Calculated properties

Q: What does PET-OMat-S (machine-learned potential) give for CoNi4Pd (#156)?
A: The energy of formation is 0.05 eV/atom.